Computed values

Sn4ReNb3W4 [Amm2] | SG4 | theoretical band gap 0.00 eV
Mn4WTi5 [P4/mmm] | DFT-LDA (remark: doubtful: it includes the strain energy of another functional's geometry) | energy of formation -0.19 eV per atom